r2SCAN meta-GGA predicts that MgTaNi2 intermetallic (P4/mmm, #123) has a θ_D from elastic constants of 336.2 K.
DFT-LDA predicts that MgNi intermetallic (P4/mmm, #123) (remark: without LO-TO splitting) has a top zone-centre optical mode of 302 cm⁻¹.
r2SCAN meta-GGA predicts that Mg2YPt2 intermetallic (I4/mmm, #139) has an atomic volume of 20 Å³/atom.
r2SCAN meta-GGA gives the strontium selenide SrSe3 (Pc, #7) a lowest zone-centre optic mode frequency (negative when imaginary) of 46.92 cm⁻¹.
SevenNet-0 (machine-learned potential) predicts that La7Zn (Fm-3m) has an aggregate compressional wave velocity V_P of 2.260 km/s, a shear sound speed (polycrystalline) of 0.771 km/s and a θ_D from elastic constants of 80.47 K.
GGA-PBEsol predicts that the strontium copper antimonide SrCu4Sb2 (R-3m, #166) has a N(E) within ~0.2 eV of E_F of 0.302 states/eV per atom.
MACE-MPA-0 (machine-learned potential) gives In2Al2AsSb3 (R3m, #160) an elastic constant C44 of 17.31 GPa, a Poisson's ratio (Hill) of 0.304, a Vickers hardness (empirical model) of 3.079 GPa, an aggregate compressional wave velocity V_P of 3.869 km/s, a shear sound speed (polycrystalline) of 2.052 km/s and a θ_D from elastic constants of 217.3 K.
r2SCAN meta-GGA predicts that BaGa2SiN4 (I-42m, #121) has a lowest zone-centre optic mode frequency (negative when imaginary) of 155.4 cm⁻¹, a directionally averaged lattice thermal conductivity κ_L at 300 K of 7.571 W/m-K, a phonon thermal conductivity κ_ph in the plane normal to c at 300 K of 8.291 W/m-K, a c-axis component of the lattice thermal conductivity tensor at 300 K of 6.133 W/m-K and an isotropic average of the lattice thermal conductivity tensor at 300 K in the absence of isotopic disorder of 7.627 W/m-K.